PET-OMat-S (machine-learned potential) predicts that CuAu<sub>5</sub>Ag<sub>4</sub> (P2/m) (remark: doubtful: the cell and its end members may not have kept one structure) has a mixing energy relative to Ag<sub>9</sub>Cu and Au<sub>9</sub>Cu in the P2/m structure of -69.40 meV/atom.